Calculated properties

At the hybrid DFT (HSE06) level, B on Si's site near the interface of HfO2/SiO2 on Si0.75Ge0.25(001) strained to Si (7.3 Å into the Si0.75Ge0.25 from interface 1, the upper (001) face of Si0.75Ge0.25 against SiO2) (remark: one site in one model; shallow levels aren't counted) shows a stable charge state q for E_F anywhere in the Si0.75Ge0.25 band gap of -1 e.

According to hybrid DFT (HSE06), a regular Si-Si bond site in the near-interface region of SiO2 on (001)-oriented Si0.75Ge0.25 pseudomorphically strained to Si (within Si0.75Ge0.25, 1.5 Å from interface no. 1) (remark: one site in one model; shallow levels aren't counted) has a stable charge state q for E_F anywhere in the Si0.75Ge0.25 band gap of 0.00 e.

At the HISS level, B on Si's site near the interface of pseudomorphic Si0.75Ge0.25 on Si(001) (distance from interface 1 into the Si: 7.5 Å) (remark: one site in one model; shallow levels aren't counted) shows a stable charge state q for E_F anywhere in the Si0.75Ge0.25 band gap of -1 e.